hexagonal MgZnO2 (P-6m2) was studied in r²SCAN, where its average κL at 300 K equals 29.97 W m-1 K-1, its lattice thermal conductivity perpendicular to the c axis at 300 K equals 24.84 W m-1 K-1, its lattice thermal conductivity parallel to c (300 K) equals 40.22 W m-1 K-1 and its average κL at 300 K (isotopically pure) equals 31.16 W m-1 K-1. TaNi2Si2 (I4/mmm) was studied in AM05, where its softest optical mode frequency at q = 0 (negative if unstable) equals 139.6 1/cm.